DFT results

We ran optB88-vdW//r²SCAN+rVV10 on the reaction Y(MeCp)3 → C18H20Y* + H* (by C-H scission; Y(MeCp)3 = tris(methylcyclopentadienyl)yttrium) at a full inhibitor layer of aniline (bound by aniline → C6H6N* + ½ H2; 2.7 per nm²), less one molecule per cell, on bare W(110) surface (simulation cell cross-section 1.48 nm²) (remark: not checked against measurements) and found that its ΔE, separated reactants → adsorbed products is -1.76 eV.

When the reaction C8H20NSi* + H2 → SiMe2(nBu)(NMe2) + H* at a full inhibitor layer of butyl(dimethylamino)dimethylsilane (bound by SiMe2(nBu)(NMe2) → SiC8H20N* + ½ H2; 1.3 per nm²) on bare Cu(111) surface (simulation cell cross-section 1.48 nm²) is calculated with RPBE//r²SCAN+rVV10 (remark: r2SCAN+rVV10 missed its lab check on layers' densities and losses), the E_a from the adsorbed state is 0.85 eV, the energy of the transition state with respect to the separated reactants is 0.88 eV, the largest E_a from a path minimum is 0.94 eV, the ΔE, separated reactants → adsorbed products is -1.16 eV, the ΔE, separated reactants → separated products is -2.06 eV and the E_des of the gaseous product is -0.90 eV.

When the reaction HfCl4 → HfCl3* + Cl* at a full inhibitor layer of CF3C2H4SH (bound by CF3C2H4SH → C3H4SF3* + ½ H2; 5.7 per nm²) on bare Ru(0001) surface (1.57 nm² supercell, gas pressure 10 Pa) is calculated with transition-state theory on r²SCAN+rVV10 (remark: not checked against measurements; an inhibitor lifts off the surface, over an unknown barrier; from a constrained structure, not a true saddle; includes a rearrangement of the surface; the final products' energy is unknown; the inhibitors move aside, over an unknown barrier; the top may be a constrained point on the way into the layer; with estimated vibrations), the log10 of net reaction events per site per second at 150 °C, disregarding competing reactions is -33.5, the log10 of net reaction events per site per second at 250 °C, disregarding competing reactions is -27.2 and the log10 of net reaction events per site per second at 350 °C, disregarding competing reactions is -22.8.

We ran transition-state theory on r²SCAN+rVV10 on the reaction C12H28NSi* → CH3* + C11H25NSi* at a full inhibitor layer of (dimethylamino)dimethyl(octyl)silane (bound by SiMe2(nOct)(NMe2) → SiC12H28N* + ½ H2; 1.1 per nm²) on TiN(100) (clean surface) (simulation cell cross-section 1.78 nm²) (remark: this method missed its lab check on layers' densities and losses; a higher saddle may lie on the way; the products may lie far above their lowest places; the saddle may be that of another motion; with estimated vibrations) and found that its decadic logarithm of the reverse reaction rate constant, k in s⁻¹, at 250 °C is 12.5.

We ran transition-state theory on r²SCAN+rVV10 on the reaction Mo(CO)3(cht·H)* + H2 → Mo(CO)2(cht·H)(H2)* + CO on methylated amorphous SiO2 (a model of SiOCH), with 2.8 Si-CH3 and 1.4 OH per nm², carrying the product of O-H* + Mo(cht)(CO)3 → O-Mo(CO)3(cht·H)* (1.45 nm² cell, gas at 10 Pa) (remark: not checked against measurements; an unconfirmed saddle; one patch of a glass that a learned potential made; the ligand could probably leave far faster unaided; the precursor's own reaction is doubtful; the slab may have a lower form; with estimated vibrations) and found that its log10 of the attempt frequency for reaction from the adsorbed state in s⁻¹ at 250 °C is 10.0 and its base-10 logarithm of the unimolecular rate constant from the adsorbed state in s⁻¹ at 250 °C is 0.1.

When the reaction MoOF3* + H2 → MoHF3(OH)* on amorphous HfO₂ with 6.7 OH per nm², carrying the product of O-H* + MoOF₄ → O-MoOF₃* + HF (1.19 nm² supercell, gas pressure 10 Pa) is calculated with transition-state theory on ωB97M-V//r²SCAN+rVV10 (remark: not checked against measurements; one patch of a glass that a learned potential made; the precursor's own reaction is doubtful; with estimated vibrations), the base-10 logarithm of the unimolecular rate constant from the adsorbed state in s⁻¹ at 250 °C is -8.7.

When MoCl5 adsorbed on a full inhibitor layer of aniline (bound by aniline → aniline*; 0.9 per nm²) on amorphous Al₂O₃ bearing 7.2 fluorine atoms per square nanometer (simulation cell cross-section 1.11 nm²) is calculated with transition-state theory on optB88-vdW//r²SCAN+rVV10 (remark: not checked against measurements; one patch of a glass that a learned potential made; the slab has a lower form; with estimated vibrations), the Arrhenius parameter E_a of molecular desorption at 400 °C is 0.99 eV, the log10 k_des (k_des in s⁻¹) for desorption of the intact molecule at 250 °C is 9.1, the log10 k_des (k_des in s⁻¹) for desorption of the intact molecule at 400 °C is 11.2 and the log10 k_des (k_des in s⁻¹) for desorption of the intact molecule at 550 °C is 12.6.

When H2 adsorbed on a full inhibitor layer of acetylacetone (enol) (bound by Hacac → C5H7O2* + ½ H2; 2.4 per nm²) on bare Pt(111) (1.67 nm² cell, gas at 10 Pa) is calculated with transition-state theory on optB88-vdW//r²SCAN+rVV10 (remark: r2SCAN+rVV10 missed its lab check on layers' densities and losses), the log10(equilibrium coverage) of the molecularly adsorbed species at 250 °C, as a fraction of sites and with reactions neglected is -6.8.

When the reaction O-[C3H9Si]* + MoCl5 → O-MoCl4* + [C3H9Si]Cl at a full inhibitor layer of (dimethylamino)trimethylsilane (bound by SiMe3(NMe2) + H* → SiC3H9* + C2H7N; 2.3 per nm²) on hydroxylated rutile SnO₂(110) surface, terminal OH density 4.7 nm⁻² and bridging OH density 4.7 nm⁻² (simulation cell cross-section 1.29 nm²) is calculated with rev-vdW-DF2//r²SCAN+rVV10 (remark: not checked against measurements; from a constrained structure, not a true saddle; sensitive to the slab's thickness), the energy of the transition state with respect to the separated reactants is 3.00 eV and the E_a from the adsorbed state is 3.33 eV.

We ran optB88-vdW//r²SCAN+rVV10 on the reaction Ru(cymene)(chd·H)* + H2 → Ru(chd·H)(H2)* + cymene (with the co-reactant's H-H bond parted) on hydroxylated monoclinic ZrO2(-111), with 4.5 bridging OH per nm², carrying the product of O-H* + Ru(cymene)(chd) → O-Ru(cymene)(chd·H)* (simulation cell cross-section 1.33 nm²) (remark: not checked against measurements) and found that its ΔE, separated reactants → separated products is 1.96 eV.